First-principles data

Calculations on RhPdZnGa (space group F-43m) with r2SCAN+rVV10 yield a formation enthalpy of -0.6 eV/atom. With MACE-MPA-0 (machine-learned potential), we obtain for Br6LaNaSr (space group P3, #143) a volume of 30 Å³ per atom. With BEEF-vdW, we obtain for Zr2Ni4ZnAl (space group P-3m1) a formation enthalpy of -0.5 eV/atom. With GGA-PBEsol, we obtain for AlO4W (space group Cmmm, #65) (-1% biaxial strain in the (001) plane) a lowest zone-center optical phonon frequency (negative if imaginary) of 137.0 1/cm. With GGA-PBEsol, we obtain for C2NbTi (space group P-6m2, #187) an in-plane ρ0 × λ (⊥ c) of 21.68 10⁻¹⁶ Ω m² and a ρ × λ parallel to the c axis of 7.756 10⁻¹⁶ Ω m². With GFN1-xTB (tight binding), we obtain for Pd7V (space group I4/mmm, #139) (+1% uniaxial strain along [110]) (remark: without LO-TO splitting) a highest phonon wavenumber at q = 0 (without LO–TO splitting) of 203 1/cm. Calculations on B2NP (space group P3m1, #156) (+3% biaxial strain in the (10-10) plane, other dimensions held) with HSE (remark: without LO-TO splitting) yield a highest phonon wavenumber at q = 0 (without LO–TO splitting) of 934 1/cm. With r²SCAN, we obtain for Sc2Te3 (space group P21/m, #11) a lowest zone-center optical phonon frequency (negative if imaginary) of 54.42 1/cm. Calculations on α-quartz SiO2 (space group P3221) with HSE yield a theoretical bandgap energy of 7.8 eV. As measured, it has a band gap of 9.0 eV (quartz, approximate). Calculations on BaIn3Zn (space group I-4m2, #119) with HSE yield a DOS within ~0.2 eV of EF of 0.292 states/eV per atom. Calculations on Ba6GaInO10 (space group I-42m, #121) with r²SCAN (remark: doubtful: the cell and its end members may not have kept one structure) yield an enthalpy of mixing ΔH_mix from the I4/mcm end members Ba3GaO5 and Ba3InO5 of 7.957 meV atom⁻¹. With DFT-LDA, we obtain for AsBa2Ca4P2Sb (space group I4mm, #107) an enthalpy of mixing ΔH_mix from the P4mm end members BaCa2PSb and BaCa2PAs of 2.189 meV atom⁻¹ and a direction-averaged hole mass mh (harmonic mean) of 1.655 m_0. With r²SCAN, we obtain for CaMg7Se8 (space group F-43m, #216) a me* of 0.22 m_0. Calculations on STeZn2 (space group P3m1, #156) (+2.4% biaxial strain in the (11-20) plane, other dimensions held) with HSE yield a theoretical bandgap energy of 0.9 eV. Experimentally, unstrained ZnS0.5Te0.5 (alloy) has a band gap of 2.36 eV. Calculations on In3Al4P4As3 (space group R3m) with GGA-PBEsol yield a volume of 24 Å³ per atom. With PET-MAD-S 1.6 (machine-learned potential), we obtain for F6HgNa3 (space group R3, #146) a formation enthalpy of -2.3 eV/atom.